DFT results

Compound & Space group & System & Method & Remark & Result \\
\hline
LaZnSi & P-6m2 & - & revTPSS & - & atomic volume 21.8 Å³ per atom \\
Al4BP5 & R3m & - & GFN1-xTB (tight binding) & - & atomic volume 19.6 Å³ per atom \\
Zr$_{2}$AgAl & Pmm2, no. 25 & keeping the Zr$_{2}$AgIn lattice & LDA+SOC & - & density of electronic states g(E) within roughly 0.2 eV on either side of the Fermi level 0.795 states/eV per atom; average Fermi velocity 2.848 10⁵ m/s \\
MgHg$_{6}$Se$_{5}$Te$_{2}$ & R3m, no. 160 & biaxial ε$_{∥}$ = -0.8%, (0001) plane & DFT (r2SCAN) & without LO-TO splitting & highest optical phonon frequency at Γ 307 cm-1 \\
Mg$_{3}$Zn$_{2}$Sn & P4/mmm, no. 123 & - & SOGGA & - & density of electronic states g(E) within roughly 0.2 eV on either side of the Fermi level 0.372 states/eV per atom \\
In$_{2}$AlBAs$_{4}$ & Amm2, no. 38 & - & DFT (PBEsol) & - & ΔE$_{f}$ -0.02 eV atom⁻¹ \\
K$_{3}$La$_{2}$TbS$_{6}$ & C2/m, no. 12 & - & DFT (PBEsol) & - & longitudinal wave velocity of the polycrystalline aggregate 4.444 km s⁻¹; v$_{t}$ (polycrystal) 2.565 km s⁻¹; Debye temperature Θ$_{D}$ from the average sound velocity 281.9 K \\
IrGe & P2$_{1}$3, no. 198 & - & PET-MAD-S 1.6 (machine-learned potential) & without LO-TO splitting & highest optical phonon frequency at Γ 216 cm-1 \\